Calculated properties

WPaTlO6 in Imma; r²SCAN shifted to the HSE06 gap; E_onset (direct absorption, α = 1/μm) 4.10 eV; calculated absorption onset relative to the band gap 0.67 eV; E_onset (direct absorption, α = 10/μm) 4.23 eV; α_direct at λ = 589 nm 0.00 per μm; maximum theoretical PV efficiency for a 0.5-micrometer-thick absorber (direct absorption only) 0.3 %
RhBiCl6 in C2; r²SCAN+rVV10 shifted to the HSE06 gap; E_onset (direct absorption, α = 1/μm) 2.95 eV; calculated absorption onset relative to the band gap 0.25 eV; E_onset (direct absorption, α = 10/μm) 4.42 eV; α_direct at λ = 589 nm 0.00 per μm; maximum theoretical PV efficiency for a 0.5-micrometer-thick absorber (direct absorption only) 4.4 %
CsKNaF3 in P21/m; r²SCAN shifted to the HSE06 gap; E_onset (direct absorption, α = 1/μm) 7.85 eV; calculated absorption onset relative to the band gap 0.14 eV; E_onset (direct absorption, α = 10/μm) 8.75 eV; α_direct at λ = 589 nm 0.00 per μm; maximum theoretical PV efficiency for a 0.5-micrometer-thick absorber (direct absorption only) 0.0 %
ScMgNaBr6 in P-31c; r²SCAN+rVV10 shifted to the HSE06 gap; E_onset (direct absorption, α = 1/μm) 4.56 eV; calculated absorption onset relative to the band gap 0.03 eV; E_onset (direct absorption, α = 10/μm) 4.67 eV; α_direct at λ = 589 nm 0.00 per μm; maximum theoretical PV efficiency for a 0.5-micrometer-thick absorber (direct absorption only) 0.0 %
CmSi3N5 in P212121; r²SCAN shifted to the HSE06 gap; E_onset (direct absorption, α = 1/μm) 4.94 eV; calculated absorption onset relative to the band gap 0.10 eV; E_onset (direct absorption, α = 10/μm) 5.24 eV; α_direct at λ = 589 nm 0.00 per μm; maximum theoretical PV efficiency for a 0.5-micrometer-thick absorber (direct absorption only) 0.0 %
RaAl2Sb2O7 in R32; r²SCAN shifted to the HSE06 gap; E_onset (direct absorption, α = 1/μm) 4.79 eV; calculated absorption onset relative to the band gap 0.28 eV; E_onset (direct absorption, α = 10/μm) 4.80 eV; α_direct at λ = 589 nm 0.00 per μm; maximum theoretical PV efficiency for a 0.5-micrometer-thick absorber (direct absorption only) 0.0 %
LiAsTeO6 in P-31c; r²SCAN shifted to the HSE06 gap; E_onset (direct absorption, α = 1/μm) 5.04 eV; calculated absorption onset relative to the band gap 0.34 eV; E_onset (direct absorption, α = 10/μm) 5.81 eV; α_direct at λ = 589 nm 0.00 per μm; maximum theoretical PV efficiency for a 0.5-micrometer-thick absorber (direct absorption only) 0.0 %
C8H22I6N2Pb in P21/c; r²SCAN+rVV10 shifted to the HSE06 gap; E_onset (direct absorption, α = 1/μm) 2.81 eV; calculated absorption onset relative to the band gap 0.01 eV; E_onset (direct absorption, α = 10/μm) 3.55 eV; α_direct at λ = 589 nm 0.00 per μm; maximum theoretical PV efficiency for a 0.5-micrometer-thick absorber (direct absorption only) 6.4 %
NiZnCaF6 in P42nm; r²SCAN+U shifted to the HSE06 gap; E_onset (direct absorption, α = 1/μm) 6.50 eV; calculated absorption onset relative to the band gap 0.05 eV; E_onset (direct absorption, α = 10/μm) 7.99 eV; α_direct at λ = 589 nm 0.00 per μm; maximum theoretical PV efficiency for a 0.5-micrometer-thick absorber (direct absorption only) 0.0 %
TmSeO3F in P21/c; r²SCAN shifted to the HSE06 gap (remark: 4f levels left out); E_onset (direct absorption, α = 1/μm) 6.05 eV; calculated absorption onset relative to the band gap 0.19 eV; E_onset (direct absorption, α = 10/μm) 6.11 eV; α_direct at λ = 589 nm 0.00 per μm; maximum theoretical PV efficiency for a 0.5-micrometer-thick absorber (direct absorption only) 0.0 %
KLiAgBr3 in P21/m; r²SCAN+rVV10 shifted to the HSE06 gap; E_onset (direct absorption, α = 1/μm) 4.11 eV; calculated absorption onset relative to the band gap 0.21 eV; E_onset (direct absorption, α = 10/μm) 5.12 eV; α_direct at λ = 589 nm 0.00 per μm; maximum theoretical PV efficiency for a 0.5-micrometer-thick absorber (direct absorption only) 0.0 %
MoPr2B2O9 in P-1; r²SCAN shifted to the HSE06 gap (remark: 4f levels left out); E_onset (direct absorption, α = 1/μm) 4.94 eV; calculated absorption onset relative to the band gap 0.20 eV; E_onset (direct absorption, α = 10/μm) 5.62 eV; α_direct at λ = 589 nm 0.00 per μm; maximum theoretical PV efficiency for a 0.5-micrometer-thick absorber (direct absorption only) 0.0 %